Simulation summary

(111)-oriented bixbyite In2O3 with a bare surface, C atom (bonded to H, 2 C and Hf; one of 5 alike) of intact adsorbed HfCp(NMe2)3, 0.56 nm⁻² coverage by HSE06 ΔSCF on r2SCAN+rVV10 geometries (remark: not checked against measurements; at best metastable, as a reacted form is lower) => C 1s ΔBE relative to C bound to H, 2 C and Hf in gaseous CpHf[N(CH3)2]3 0.01 eV
reaction HCOOH* → HCO* + OH* on Ru(0001) precovered with 2.9 tmm per nm², 1.02 nm² cell, tmm: trimethylenemethane by harmonic transition-state theory on RPBE//rev-vdW-DF2 (remark: an adsorbed state may be short-lived) => log10(k_rev/s⁻¹) at 300 °C, per site at unit coverages 9.3
•Si≡Si3 defect near the Al2O3/Si(001) interface, 0.9 Å into the Si from interface 1, the upper (001) face of Si against Al2O3, total charge 0, reaction: Si• + H2 → Si-H + H by RPBE (remark: one path at one site in one model; the bonds that change differ from those named; the same calculation in HSE06 missed its lab check) => reaction energy referenced to isolated reactants, with the products fully separated 1.69 eV
wurtzite AlN (P63mc), B on Al's site next to O on N's site, charge 0, spin 1/2, about Cs symmetry, nucleus: Al with 4 N at 1.88 to 1.93 Å and 1 B at 2.46 Å, 2.46 Å from the atom with the most spin, mean of 2 alike by PBEsol on HSE06 geometries => aluminum-27 nuclear quadrupole coupling eQV_zz/h -2.22 MHz, ∫(ρ↑ − ρ↓) dV over the atom's Voronoi cell 0.065 electrons
monoclinic hafnium oxide, defect pair of a substitutional Nb impurity at the Hf site and a substitutional Sr impurity at the Hf site, charge 0, spin 1/2, about C1 symmetry, nucleus: Hf with 7 O at 2.03 to 2.22 Å, 3.08 Å from the atom with the most spin by hybrid DFT (HSE06) (remark: this charge is never the stable one; the isotropic part lacks core polarization) => ¹⁷⁷Hf Fermi contact hyperfine interaction -7.02 MHz, axial part (A∥ − A_iso)/2 of the ¹⁷⁷Hf hyperfine tensor -0.33 MHz
beta-silicon nitride, substitutional Bi impurity at the Si site, charge state -1, off-site Bi (interstitial–vacancy-like), free-carrier scattering neglected, defect concentration 1×10²⁰ cm⁻³, directionally averaged by PBEsol (partly with r2SCAN force constants) + T-matrix and Boltzmann transport (remark: the same calculation in r2SCAN missed its lab check on dopants that give free carriers; the defect's scattering is probably a little low; this method makes the pure crystal's conductivity far too high) => lattice contribution to thermal conductivity at 300 K including boundary scattering with Lb = 20 nm 14.6 W/(m K), lattice contribution to thermal conductivity at 300 K including boundary scattering with Lb = 100 nm 24.0 W/(m K), lattice contribution to thermal conductivity at 300 K including boundary scattering with Lb = 1000 nm 32.4 W/(m K)
Ge (Fd-3m), ordered alloy with C on 1 of 16 Ge sites, neutral Ge15C cell of symmetry F-43m, in tension along [111], other stresses relaxed by DFT (r2SCAN) => strain perpendicular to both the pulling direction and [1-10] at 1% axial extension -0.2 %, strain perpendicular to both the pulling direction and [1-10] at 2.5% axial extension -0.4 %, strain perpendicular to both the pulling direction and [1-10] at 5% axial extension -0.7 %, strain perpendicular to both the pulling direction and [1-10] at 7.5% axial extension -1.0 %, strain perpendicular to both the pulling direction and [1-10] at 10% axial extension -1.2 %, strain perpendicular to both the pulling direction and [1-10] at 12.5% axial extension -1.4 %
non-crystalline In-Ga oxide of metal composition In:Ga = 1:2, O atom (neighbours Ga at 1.85 Å (which has 5 O), Ga at 1.94 Å (5 O), In at 2.14 Å (6 O)), pristine, quenched model 3, 1 eV broadening, energies calibrated against the measured ZnO peak by r2SCAN with half a core hole (remark: not checked against measurements; a learned potential made the glass) => maximum cross-section σ_max of the 1st of 3 O K-edge absorption peaks 1.19 Mb, O K-edge XAS peak cross-section (peak 2 of 3) 0.88 Mb, photoabsorption cross-section σ at the 3rd of 3 O K-edge peaks 0.67 Mb